Calculated properties

formula, symmetry, theory, elastic constant C13 [GPa], elastic constant C33 [GPa], elastic constant C44 [GPa], Poisson's ratio (Voigt–Reuss–Hill average), aggregate compressional wave velocity VP [km s⁻¹], S-wave velocity of the polycrystalline material [km s⁻¹]
Hf2N2S, "P63/mmc, #194", PBE, 98.82, 273.3, 78.74, 0.306, 5.282, 2.791